| Compound | Space group | Theory | K_0 [GPa] | measured |
|---|---|---|---|---|
| Ac2SeSBr2 | P-4m2, tetragonal | PET-OMat-S (machine-learned potential) | 43 | - |
| BaWO4 | P21/m, monoclinic | DFT (PBEsol) | 59 | BaWO4 (I41/a): bulk modulus 57 GPa |